[evGW0@PBEsol] MgCd5S2Te4 in Cm, neutral Te vacancy (site 3 of 4), 24-atom cell: calculated maximum gap around the Fermi energy = 1.379 eV, calculated gap between the highest occupied and lowest unoccupied levels = 1.379 eV
[r2SCAN] Ga3Nb4Ta in C2/c: density of states within about 0.4 eV of the Fermi energy = 0.602 states/eV per atom
[r2SCAN] CdPb3Te4 in R-3m, (11-20) facet, 4.5 Å film: conduction band minimum below the vacuum level = 3.67 eV
[PBEsol] WZn2MgN4 in I-42m, substitutional Au on the Mg site, 1 in 5: total spin magnetic moment of the cell = 1 μ_B, largest atomic spin magnetic moment = 0.282 μ_B